Calculated properties

[HSE06] rhombohedral TaZrCrMo3 [R3m, rhombohedral], in the HfZrCrMo3 lattice: lowest optical phonon at the zone centre (negative if imaginary) = 128.0 cm⁻¹
[optB88-vdW] rhombohedral CdZn4Se2Te3 [R3m, rhombohedral]: hole mass (harmonic mean over directions) = 0.161 m_e
[HSE12+SOC] monoclinic BaSrLu2Se6 [Cm, monoclinic]: calculated band gap = 3.07 eV
[vdW-DF-cx] monoclinic Cu2ZnSiS2Te2 [C2, monoclinic]: formation energy = -0.28 eV/atom